OFR2 predicts that rutile VO2 in P42/mnm has a net magnetization of 0.33 Bohr magnetons per atom. PBEsol+SOC gives CuUSb in P63/mmc, hexagonal (remark: doubtful: this method may have relaxed the cell to another structure than the given one) an average DOS within approximately ±0.2 eV of the Fermi level of 1.519 states/eV per atom. r2SCAN predicts that Ni2La3Ge2 in Immm, orthorhombic has a formation enthalpy of -0.69 eV atom⁻¹. LDA gives Ni3BaSi in P4/nmm, tetragonal (on the lattice of BaAu3Si) an average DOS within approximately ±0.2 eV of the Fermi level of 1.439 states/eV per atom and a maximum site-projected spin moment of 0.000 μ_B.